At the LDA level, YGaAl2O6 in R32 (R32 order with 100% unlike pairs) shows a theoretical band-gap energy of 2.61 eV.

According to optB88-vdW, C15 Fe$_2$Zr has a total magnetic moment per atom of 0.93 μB/atom. When it is measured, the saturation moment per atom is 1.07 μB (C15, 4.2 K).